crystal & space group & system & theory & remark & result \\
\hline
HfW$_2$O$_8$ & P$\bar{3}$m1 & - & r²SCAN+D3(BJ) & - & cell volume per atom 15.8 Å^3/atom \\
LuBiC$_3$N$_6$ & R3 & - & mTASK & - & computed smallest valence-to-conduction band gap at the same k-point 4.308 eV \\
SrMg$_2$Hg$_6$ & Immm & - & optB88-vdW & - & electronic density of states near the Fermi level (within about 0.2 eV) 0.344 states/eV per atom \\
Rb$_4$MoS$_4$ & P$\bar{4}$3m & - & WC & doubtful: the gap is so narrow that the bands may be inverted & directional harmonic mean hole mass ⟨1/m$_h$*⟩⁻¹ 2.110 m_0 \\
Ti$_2$MoGe$_6$ & C222 & on the lattice of V2MoGe6 & LDA & - & electronic density of states near the Fermi level (within about 0.2 eV) 0.315 states/eV per atom \\
Zr$_8$Fe$_3$Pt & C222 & - & PBEsol & - & E$_f$ -0.32 eV atom⁻¹ \\
Cu$_2$CoTiSe$_4$ & I$\bar{4}$2m & - & PET-OMat-S (machine-learned potential) & - & cell volume per atom 22.0 Å^3/atom \\
Au$_2$In$_3$Sn$_2$ & I4mm & - & PBEsol & - & ρ 10.21 g cm⁻³; average nearest-neighbor distance 3.001 angstrom; lattice parameter a 3.288 angstrom; c-axis lattice parameter 29.35 angstrom; mean first-shell distance ⟨R⟩ for the Sn site 3.300 angstrom \\
MnCo2Ge & Fm-3m & -1.5% biaxial strain in the (001) plane & PBEsol & - & orbital contribution to the magnetic moment of the most magnetic element 0.016 μ_B; energy difference ΔE with respect to the unstrained lattice 4.360 meV atom⁻¹; direction-averaged in-plane stress σ$_{ip}$ (positive for tension) -4.041 GPa \\
InB$_3$N$_2$As$_2$ & Pmm2 & - & GW (G0W0@r²SCAN) & - & computed smallest valence-to-conduction band gap at the same k-point 0.607 eV \\
Hf2NbS5Te & Cm & -0.5% uniaxial strain along [100] & r²SCAN+D3(BJ) & - & lattice parameter a 18.56 angstrom; lattice parameter b 3.573 angstrom; c-axis lattice parameter 6.149 angstrom; ρ 6.011 g cm⁻³; average nearest-neighbor distance 2.533 angstrom; minimum distance from S to its nearest neighbors 2.481 angstrom \\
HfSc$_2$Pt$_2$Ag$_3$ & Amm2 & at 20 GPa & r²SCAN+SOC & - & electronic density of states near the Fermi level (within about 0.2 eV) 0.488 states/eV per atom \\